{"compound": "C16H48Ge4In2P2", "space_group": "P-1", "method": "SOGGA", "calculated minimum direct band gap [eV]": 3.704}